Computed values

At the DFT (PBEsol) level, Ru₂CuAl (Fm3̄m) shows a softest optical mode frequency at q = 0 (negative if unstable) of 156.7 cm-1.